First-principles data

| compound | space group | case | functional | mean density of states in a window of roughly ±0.2 eV centred on EF [states/eV per atom] |
|---|---|---|---|---|
| BaZnGa | No. 62 | (010) facet, 7.3 Å film | r2SCAN+D4+SOC | 0.744 |